crystal, symmetry, method, nearest-neighbour bond length d(Er–Br) [Å], nearest-neighbour bond length d(Na–Br) [Å], nearest-neighbour bond length d(K–Br) [Å]
K2NaErBr6, P2_1/c, r2SCAN+rVV10, 2.75, 2.88, 3.25